| crystal | space group | functional | remark | effective mass of electrons [mₑ] |
|---|---|---|---|---|
| K2Li2SSe | P4mm | hybrid DFT (HSE06) | - | 0.32 |
| Sn₂HfF₈ | C2/m, No. 12 | rVV10 | doubtful | 1.05 |
| MgOCl | C2/m | MN15-L | doubtful | 0.71 |
| CaAs₂O₆ | C2/m, No. 12 | DFT (LDA) | - | 0.52 |
| Rb₂SnCl₄Br₂ | I4/mmm, No. 139 | DFT-PBEsol | - | 0.41 |
| GaAl4Sb5 | I-4m2 | DFT (r2SCAN) | - | 0.17 |
| AlGeP | P3m1, No. 156 | LAK | - | 0.39 |
| AgCuScAlS₄ | I-4, No. 82 | r²SCAN+D3(BJ) | - | 1.60 |
| Cu₂GaScTe₄ | I-4, No. 82 | WC | - | 0.58 |
| Cd₂GeS₄ | I-4, No. 82 | SCAN | - | 0.23 |
| AlPOTe₃ | P1, No. 1 | DFT (LDA) | - | 0.61 |
| Hf₃S₂Se₃Te | Cm, No. 8 | r²SCAN+D3(BJ) | - | 0.91 |